CoRu5 [P-3m1, #164], (0001)-plane biaxial strain: +1.5%; MACE-MPA-0 (machine-learned potential); strain energy 12.31 meV per atom; mean biaxial stress (tension positive) 9.397 GPa
Sn3Ag12Sb [Pmm2, #25], under uniaxial strain of -4.5% in the [100] direction, other dimensions fixed; MACE-MPA-0 (machine-learned potential); strain energy 12.43 meV per atom; axial stress under uniaxial loading (tensile positive) -4.975 GPa
SnNi4V4Si3 [P-43m, #215], ε_[111] = -0.8%, uniaxial; MACE-MPA-0 (machine-learned potential); strain energy 0.485 meV per atom; axial stress under uniaxial loading (tensile positive) -1.347 GPa
ZnMgO2 [Cm, #8], under uniaxial strain of +4.5% in the [001] direction, other dimensions fixed; PW91 (remark: doubtful: it includes the strain energy of another functional's geometry); strain energy 11.53 meV per atom
AlScCu2O4 [P-6m2, #187], (11-20)-plane biaxial strain: +1.5%; MACE-MPA-0 (machine-learned potential); strain energy 4.977 meV per atom; mean biaxial stress (tension positive) 4.429 GPa
mercury telluride [F-43m, #216], applied [110]–[001] shear of +4.5%; GGA-PBE; strain energy 4.195 meV per atom; τ_shear 0.810 GPa
perovskite-type Rh3YB, +4.5% (110) biaxial strain, out-of-plane dimension fixed; SevenNet-l3i5 (machine-learned potential); strain energy 66.00 meV per atom; mean biaxial stress (tension positive) 14.23 GPa
dicesium trisulfide [Cmc21, #36], +2% (010) biaxial strain, out-of-plane dimension fixed; GGA-PBEsol; strain energy 1.295 meV per atom; mean biaxial stress (tension positive) 0.499 GPa